| crystal | symmetry | case | theory | compression modulus [GPa] |
|---|---|---|---|---|
| intermetallic TaNbCo | P4/nbm | 2 + 2 superlattice | PBEsol | 227 |